Simulation summary

| Crystal | Space group | Case | Functional | Result |
|---|---|---|---|---|
| Zr₃Ru₂Si₄ | #12 | - | PBEsol | elastic-constant Debye temperature T_D 480.2 K |
| Ti₅CN₄ | #139 | - | PBEsol | volume per atom 9.4 Å³ per atom |
| Co₆HfZr₂Si₆ | #69 | - | HSE06 | N(E) within ~0.4 eV of E_F 0.295 states/eV per atom |
| NiAs-type titanium(II) sulfide | - | Ag substituting for Ti, 1 of 18 replaced | r2SCAN | N(E) within ~0.4 eV of E_F 0.659 states/eV per atom |